Simulation summary

With r2SCAN+rVV10, we obtain for MnTe in Pnma an EFG V_zz (Mn) of 1.46 ×10²¹ V/m², an electric field gradient asymmetry η at the manganese nucleus of 0.71, a magnitude of the Mn quadrupole coupling constant of 11.6 MHz, a highest nuclear quadrupole resonance frequency of manganese of 3.23 MHz, an EFG V_zz (Te) of -6.74 ×10²¹ V/m² and an electric field gradient asymmetry η at the tellurium nucleus of 0.65.

With r²SCAN, we obtain for NaTbSi2O6 in P21/c an EFG V_zz (Na) of 1.18 ×10²¹ V/m², an electric field gradient asymmetry η at the sodium nucleus of 0.45, a magnitude of the Na quadrupole coupling constant of 2.96 MHz and a highest nuclear quadrupole resonance frequency of sodium of 1.53 MHz.

Calculations on Rb2ThCl4F2 in C2/m with r2SCAN+rVV10 yield an EFG V_zz (F) of -0.83 ×10²¹ V/m² and an electric field gradient asymmetry η at the fluorine nucleus of 0.70.

Calculations on V5WMo2 in Pbam with r²SCAN yield an EFG V_zz (W) of 8.16 ×10²¹ V/m², an electric field gradient asymmetry η at the tungsten nucleus of 0.79, an EFG V_zz (Mo) of -5.95 ×10²¹ V/m², an electric field gradient asymmetry η at the molybdenum nucleus of 0.74, a magnitude of the Mo quadrupole coupling constant of 3.16 MHz and a highest nuclear quadrupole resonance frequency of molybdenum of 0.873 MHz.